DFT results

1. TiIr2In (Fm-3m): DFT-r2SCAN density of states within about 0.2 eV of the Fermi level 1.158 states/eV per atom, mean Fermi velocity 2.126 10⁵ m/s
2. Ni6SbAs (Cmmm): DFT (LDA) density of states within about 0.2 eV of the Fermi level 0.858 states/eV per atom
3. MgNbNi2 (P4/mmm): DFT-HSE06 (remark: doubtful) density of states within about 0.2 eV of the Fermi level 0.417 states/eV per atom, mean Fermi velocity 5.093 10⁵ m/s
4. TaCo2Ga (Fm-3m), -3.6% biaxial strain in the (001) plane: DFT (LDA) density of states within about 0.2 eV of the Fermi level 0.890 states/eV per atom, mean Fermi velocity 2.207 10⁵ m/s, spin polarisation near the Fermi level 17.36 %, largest spin moment on one atom 0.452 μB
5. TaWGeSi3 (P4mm), ε_biax = -0.8% in the (100) plane: DFT-r2SCAN density of states within about 0.2 eV of the Fermi level 0.211 states/eV per atom, energy relative to the unstrained cell 2.210 meV/atom, mean in-plane stress, positive in tension -3.239 GPa
6. Ti3Cd2 (R-3m): DFT-r2SCAN density of states within about 0.2 eV of the Fermi level 0.896 states/eV per atom, spin polarisation near the Fermi level 4.02 %, largest spin moment on one atom 1.023 μB
7. NbAu3 (P4/nmm): AM05 density of states within about 0.2 eV of the Fermi level 0.755 states/eV per atom
8. L12 MnNi3 (Pm-3m), +1% uniaxial strain along [110]: DFT-HSE06 density of states within about 0.2 eV of the Fermi level 0.311 states/eV per atom, spin polarisation near the Fermi level -23.34 %, largest spin moment on one atom 3.951 μB, energy relative to the unstrained cell 0.619 meV/atom, uniaxial stress, positive in tension 1.673 GPa [experiment: unstrained MnNi3 (Pm-3m): ordered moment = 3.18 μB (powder, for Mn, ordered, W = 0.905, neutron diffraction)]